1. GaPdY (Pnma): GGA-PBE formation energy -0.90 eV/atom
2. LiZrPtGa (F-43m): r²SCAN formation energy -0.92 eV/atom
3. FeRh4Al3 (I4/mmm): r²SCAN formation energy -0.94 eV/atom
4. barium orthoarsenate (Ba3(AsO4)2) (R-3m): r²SCAN formation energy -2.52 eV/atom; vs measured: formation enthalpy = -3421.7 kJ/mol (298.15 K)
5. BaAuP (P63/mmc): GGA-PBE formation energy -0.93 eV/atom
6. Cu3RuSr2As4 (C222): r²SCAN formation energy -0.59 eV/atom
7. NiTaSi (Pnma): GGA-PBE formation energy -0.69 eV/atom
8. LiMgC2N (P63mc): r2SCAN+rVV10 formation energy -0.28 eV/atom
9. Cr2YO6 (P-31m): r²SCAN formation energy -2.53 eV/atom
10. RbTlTe2 (I-4): r2SCAN+rVV10 formation energy -0.64 eV/atom
11. AlNi6Ti (P4/mmm): r²SCAN formation energy -0.36 eV/atom
12. NaMnGa2As (P4/nmm): r²SCAN formation energy -0.37 eV/atom
13. LiNaSiF6 (F-43m): GGA-PBE formation energy -3.07 eV/atom
14. CoNa5O2S (P4/mmm): r²SCAN formation energy -1.26 eV/atom
15. caesium hexafluorosilicate (Cs2SiF6) (Fm-3m): r2SCAN0 formation energy -3.52 eV/atom; vs measured: formation enthalpy = -2801 kJ/mol (298 K)
16. Y3Li2K4H10 (I4mm): GGA-PBE formation energy -0.42 eV/atom
17. PtRaO3 (Pnma): r²SCAN formation energy -1.69 eV/atom
18. GaMoRu2 (Fm-3m): GGA-PBE formation energy -0.12 eV/atom
19. Mn2GeO4 (Fd-3m): r2SCAN+U formation energy -2.00 eV/atom
20. CdAgAs (F-43m): r²SCAN formation energy -0.04 eV/atom
21. CeB3C3 (Pm-3n): r²SCAN formation energy -0.12 eV/atom
22. Zn4RbP3 (P4/mmm): r²SCAN formation energy -0.41 eV/atom
23. Li2SiSe3 (Cmc21): r2SCAN+rVV10 formation energy -0.99 eV/atom
24. AgSbBr4 (I-4m2): r2SCAN+rVV10 formation energy -0.51 eV/atom
25. Cs2MnSe2 (Ibam): GGA-PBE formation energy -0.98 eV/atom
26. HoBi2O4Cl (P4/mmm): r2SCAN+rVV10 formation energy -2.32 eV/atom
27. CuLi2N (P6/mmm): HSE formation energy -0.29 eV/atom
28. La2Be2O5 (C2/c): HSE formation energy -3.21 eV/atom
29. InZnBa (P63/mmc): r²SCAN formation energy -0.40 eV/atom
30. NbLuSr2O6 double perovskite: HSE formation energy -3.21 eV/atom
31. Co6Ta7 mu phase: r²SCAN formation energy -0.15 eV/atom
32. LiAlSi2N4 (I-4): r²SCAN formation energy -1.36 eV/atom